Calculated properties

According to LDA, α-Si$_{3}$N$_{4}$ has a lattice constant a of 7.724 Å, a lattice constant c of 5.599 Å, a density of 3.221 g/cm³, a mean distance to the nearest neighbour of 1.721 Å and a shortest distance from Si to another atom of 1.715 Å. In the lab, it shows a = 7.818, c = 5.591 Å (α, single crystal, X-ray diffraction) and a density of 3.19 g/cm³ (α, powder, X-ray density, X-ray diffraction).
At the PBEsol level, Pb$_{3}$Ge$_{3}$WO$_{12}$ (R3) shows a lattice constant a of 11.42 Å, a lattice constant c of 8.642 Å, a density of 6.204 g/cm³ and a mean distance to the nearest neighbour of 1.862 Å.
At the PBEsol level, Co$_{3}$Cu (P$\bar{3}$m1) ((11$\bar{2}$0) plane strained biaxially by -1.5%) shows a lattice constant a of 2.444 Å, a lattice constant c of 15.87 Å, a density of 9.595 g/cm³, a mean distance to the nearest neighbour of 2.403 Å, a shortest distance from Co to its first shell of neighbours of 2.383 Å and a longest distance from Co to its first shell of neighbours of 2.501 Å.
According to PBEsol, HfFeSe (F$\bar{4}$3m) (uniaxially strained by +1.2% along [111]) has a lattice constant a of 5.747 Å, a density of 10.97 g/cm³, a mean distance to the nearest neighbour of 2.480 Å, a shortest distance from Se to its first shell of neighbours of 2.478 Å, a longest distance from Se to its first shell of neighbours of 2.518 Å and a mean transverse strain of -0.377 %.
According to PBEsol, Fe$_{3}$Co$_{2}$Ni (Cmmm) (uniaxially strained by -3% along [100]) has a lattice constant a of 3.681 Å, a lattice constant b of 11.21 Å, a lattice constant c of 3.159 Å, a density of 8.768 g/cm³, a mean distance to the nearest neighbour of 2.425 Å and a shortest distance from Fe to its first shell of neighbours of 2.424 Å.
According to PBE, CdIn$_{2}$Se$_{2}$Te$_{2}$ (C2) has a lattice constant a of 8.653 Å, a lattice constant b of 12.13 Å, a lattice constant c of 6.194 Å, a density of 5.334 g/cm³, a mean distance to the nearest neighbour of 2.708 Å and a β of the conventional cell of 133.7 °.
According to PBE+D3(BJ), TaMoS$_{2}$Se$_{2}$ (P3m1) has a lattice constant a of 3.290 Å, a lattice constant c of 12.35 Å, a density of 7.159 g/cm³ and a mean distance to the nearest neighbour of 2.476 Å.
At the PBE level, Sr2CoMoO6 (Fm-3m) (at 4.5 GPa) shows a lattice constant a of 7.860 Å, a density of 5.828 g/cm³, a mean distance to the nearest neighbour of 2.102 Å and a mean distance from the Co site to its 6 nearest neighbours of 2.008 Å.